DFT results

Calculations on a defect pair of H at an interstitial site and H at an interstitial site (H_i–H_i) in h-boron nitride (at the measured lattice, charge +1, spin 1/2, about Cs symmetry, nucleus: B with 1 H at 1.34 Å and 3 N at 1.46 to 1.56 Å, 1.34 Å from the atom with the most spin) with HSE06 (remark: this charge is never the stable one; in a test radical the isotropic part was over 25% off the all-electron value) yield an a_iso(¹¹B) of -10.9 MHz and an A_dip(¹¹B) (A∥ = A_iso + 2A_dip) of 11.8 MHz.